DFT results

| compound | case | theory | remark | result |
|---|---|---|---|---|
| the reaction AlCl3* → AlCl2* + Cl* on Al-terminated θ-CuAl2(001) precovered with 15.7 Al per nm² | 1.46 nm² cell | rev-vdW-DF2 | - | stretched Al-Cl bond length in the TS geometry (bond breaking) 2.86 Å; abs(ν$_{imag}$) at the TS, rigid slab 87 cm^-1; net charge on the adsorbate at the saddle point (Bader partitioning) -1.34 e; ΔZPE‡ (forward) -0.02 eV |
| Al(C$_{2}$H$_{5}$)Cl$_{2}$(a) → Al(C$_{2}$H$_{5}$)Cl(a) + Cl(a) on the Al-terminated (100) face of RuAl | - | rev-vdW-DF2 | - | stretched Al-Cl bond length in the TS geometry (bond breaking) 3.95 Å; abs(ν$_{imag}$) at the TS, rigid slab 15 cm^-1; net charge on the adsorbate at the saddle point (Bader partitioning) -0.54 e; ΔZPE‡ (forward) -0.01 eV |
| the reaction Al(CH3)Cl* → Al(CH3)* + Cl* on Cu(111) | - | rev-vdW-DF2 | the saddle has no imaginary mode on a rigid slab | stretched Al-Cl bond length in the TS geometry (bond breaking) 3.06 Å; net charge on the adsorbate at the saddle point (Bader partitioning) 0.44 e; ΔZPE‡ (forward) -0.01 eV |
| AlBrCl$_{2}$(a) → AlBrCl(a) + Cl(a) on the Al-terminated (110) face of Al$_{3}$Ti | - | rev-vdW-DF2 | - | stretched Al-Cl bond length in the TS geometry (bond breaking) 3.09 Å; abs(ν$_{imag}$) at the TS, rigid slab 71 cm^-1; net charge on the adsorbate at the saddle point (Bader partitioning) -1.49 e; ΔZPE‡ (forward) -0.01 eV |
| the reaction Al(C2H5)Cl* → Al(C2H5)* + Cl* on Al/Ir-terminated IrAl(110) | - | rev-vdW-DF2 | - | stretched Al-Cl bond length in the TS geometry (bond breaking) 2.68 Å; abs(ν$_{imag}$) at the TS, rigid slab 84 cm^-1; net charge on the adsorbate at the saddle point (Bader partitioning) 0.58 e; ΔZPE‡ (forward) -0.01 eV |
| AlCl_ads + H_ads → Al_ads + HCl_ads on the (111) surface of rhodium | - | rev-vdW-DF2 | - | stretched Al-Cl bond length in the TS geometry (bond breaking) 3.93 Å; TS Cl···H distance (bond formation) 1.39 Å; abs(ν$_{imag}$) at the TS, rigid slab 77 cm^-1; net charge on the adsorbate at the saddle point (Bader partitioning) 1.09 e; ΔZPE‡ (forward) -0.06 eV |
| dissociation of adsorbed AlHCl$_{2}$ into adsorbed AlHCl and Cl on Ir(111) | - | rev-vdW-DF2 | - | stretched Al-Cl bond length in the TS geometry (bond breaking) 3.25 Å; abs(ν$_{imag}$) at the TS, rigid slab 35 cm^-1; net charge on the adsorbate at the saddle point (Bader partitioning) 0.78 e; ΔZPE‡ (forward) -0.02 eV |